We ran r2SCAN+rVV10 on tetragonal GaPBr4Cl4 (space group P-4m2, no. 115) and found that its magnetic moment is 0.00 μB per atom.